DFT results

formula & theory & remark & transition-state energy relative to the adsorbed reactant [eV] \\
\hline
CH₂C(CH)N* → CH₂CCH* + N* on Al/Cu-terminated θ-CuAl₂(101) & RPBE//rev-vdW-DF2 & the surface itself rearranges & 0.91 \\
Ir(CH₂CHCH₂)(CO)* dissociation into Ir(CH₂CHCH₂)* and CO* on Ir(100) & optB88-vdW//rev-vdW-DF2 & the same calculation in rev-vdW-DF2 missed its lab check & 0.22 \\